Crystal, Symmetry, Theory, E_f [eV/atom]
Sc₅Zr₃N₈, "R3̄m, no. 166", DFT (r2SCAN), -2.13
AlSiSe₃, "P3̄1m, no. 162", DFT (r2SCAN), -0.72